Simulation summary

Formula; Symmetry; Case; Theory; Remark; Result; expt.
LiCrS₂; C2/m, No. 12; Ti atom occupying a Cr lattice site (Ti_Cr), 1-in-8 replacement; revPBE; doubtful: the moment doesn't fit the electron count, so bands are partly filled on this k-mesh; "cell spin magnetic moment 2.667 μ_B; highest spin magnetic moment among all atomic sites 2.830 μ_B"; -
ZrMoN₂; P6̄m2, No. 187; -; PET-OMat-S (machine-learned potential); without LO-TO splitting; highest optical phonon frequency at Γ 558 cm⁻¹; -
α-cristobalite silica; P4₁2₁2, No. 92; (100) surface, 7.6 Å slab; revTPSS; -; calculated E_gap 5.9 eV; bulk SiO2 (α-quartz, P3121): band gap = 8.9 eV
α-silicon nitride; -; Bi atom occupying a Si lattice site (Bi_Si) (site 2 of 2), 1-in-12 replacement; SCAN; -; highest spin magnetic moment among all atomic sites 0.190 μ_B; -
wolframite nickel tungstate; -; (001) surface, 7.4 Å slab; revPBE; doubtful: it includes the strain energy of another functional's geometry; specific surface energy 0.9 J/m^2; -
MoSTe; -; Sb substituting for Te in a sheet, 1 in 12; PBEsol; -; "unit cell dimension a 3.323 Å; vertical height h between the lowest and highest atoms 3.424 Å; average bond length at the dopant site (3 nearest neighbors) 2.762 Å; relative change in area per atom 0.574 %"; -
tiemannite (mercury selenide); -; (110) surface, 11.1 Å slab; PBE; -; "average nearest-neighbor distance ⟨dNN⟩ 2.663 Å; slab thickness d between the centres of the outermost atoms 9.229 Å; shortest interatomic contact 2.641 Å"; -
cobalt (Co); -; (0001) film, thickness t ≈ 14 Å; PBE; -; work function φ 4.9 eV; -
Cd₃Hg₂SeTe₄; I4̄m2, No. 119; -; Stillinger-Weber (force field); -; mean atomic volume 33 Å^3/atom; -
ordered ZnSe₀.₂₅S₀.₇₅; P4̄3m, No. 215; -; LDA; -; mean atomic volume 19 Å^3/atom; -
Ti2CoCu; P21/m; -; PBEsol; doubtful: it includes the strain energy of another functional's geometry; formation energy from the elements -0.1 eV atom⁻¹; -
NiFe; P-6m2; (11-20) surface, 7.4 Å film; PBEsol; -; "average DOS within approximately ±0.2 eV of the Fermi level 1.037 states/eV per atom; degree of spin polarisation around EF -73.59 %; highest spin magnetic moment among all atomic sites 2.916 μ_B"; -
BaIn₄; -; (100) film, thickness t ≈ 7 Å; PBEsol; doubtful; average DOS within approximately ±0.2 eV of the Fermi level 0.736 states/eV per atom; -
ordered Cd₀.₅Hg₀.₅Se; P3m1, No. 156; (112̄0) surface, 8.7 Å slab; PBEsol; -; specific surface energy 0.2 J/m^2; -
ceria (CeO₂); -; F atom occupying an O lattice site (F_O), 1-in-16 replacement; PBEsol; -; "unit cell dimension a 5.420 Å; average bond length at the dopant site (4 nearest neighbors) 2.409 Å; volumetric strain based on volume per atom 1.247 %"; -
AuAlSe2; Pmn21; -; PET-MAD-S 1.6+D3(BJ) (machine-learned potential); doubtful: it relaxed to a cell whose proportions differ from the given one's by over 8%; mean atomic volume 24 Å^3/atom; -
cristobalite-type boron phosphate; I4̄, No. 82; As atom occupying a P lattice site (As_P), 1-in-5 replacement; HSE06@PBE; -; "calculated largest energy gap near the Fermi level 7.897 eV; calculated energy gap between occupied and unoccupied states 7.897 eV"; -
CuPt-ordered GaAlAs2; R3m; (11-20) surface, 4.1 Å film; r²SCAN; -; calculated smallest valence-to-conduction band gap at the same k-point 2.208 eV; -
Ga₄ScAl₃O₁₂; P1, No. 1; -; r2SCAN+rVV10; -; mean atomic volume 10 Å^3/atom; -
TiAu₄; I4/m, No. 87; (110) surface, 13.7 Å slab; EAM (force field); -; specific surface energy 1.2 J/m^2; -
rock-salt lead selenide; Fm3̄m, No. 225; (110) surface, 19.2 Å slab; r²SCAN; doubtful: it includes the strain energy of another functional's geometry; specific surface energy 0.4 J/m^2; -
BiAsO4; I41/a; (001) surface, 11.6 Å film; HSE06; -; calculated smallest valence-to-conduction band gap at the same k-point 4.093 eV; -
Zn6S2SeTe3; P3m1; Ga substituting for Zn (site 4 of 6), 5.56% Ga; r²SCAN; -; "unit cell dimension a 4.127 Å; c 20.16 Å; average bond length at the dopant site (4 nearest neighbors) 2.646 Å; volumetric strain based on volume per atom 1.107 %"; -
Bi₃Sb₃Se₃Te₅S; -; sheet; LDA; doubtful; ionization potential (IP) 5.3 eV; -
TiMoN; P3m1; (11-20) surface, 4.5 Å film; PBEsol; -; "average nearest-neighbor distance ⟨dNN⟩ 1.971 Å; slab thickness d between the centres of the outermost atoms 2.937 Å; shortest interatomic contact 1.896 Å"; -
AlGa₂As₃; P3m1, No. 156; (112̄0) surface, 10.0 Å slab; LDA; -; calculated E_gap 0.8 eV; -
copper(I) iodide-V; -; sheet, thickness 1 layer; PBEsol+D3(BJ); -; E_vac − E_CBM 2.7 eV; CuI (F-43m): electron affinity = 3 eV
ordered Ge₁.₅Si₁.₅N₄; Imm2, No. 44; -; HSE06; -; "calculated largest energy gap near the Fermi level 3.348 eV; calculated energy gap between occupied and unoccupied states 3.348 eV"; -
HfGeO4; I41/a; V substituting for Hf, 1 in 4; PBE; -; "unit cell dimension a 4.860 Å; c 10.43 Å; average bond length at the dopant site (8 nearest neighbors) 2.128 Å; volumetric strain based on volume per atom -2.695 %"; -
CsKMg2F6; Fm-3m; -; PW91; -; effective mass of electrons 0.48 m_e; -
Ta2O5; Cmmm; (010) surface, 19.4 Å film; LDA; -; ionization potential (IP) 5.9 eV; -
Hf₂SiGe₃N₈; Cm, No. 8; -; PBEsol; -; "crystallographic density Dx 7.815 g/cm³; average nearest-neighbor distance ⟨dNN⟩ 1.935 Å; unit cell dimension a 10.28 Å; unit cell dimension b 5.948 Å; c 6.023 Å; cell angle beta (conventional cell) 124.4 deg"; -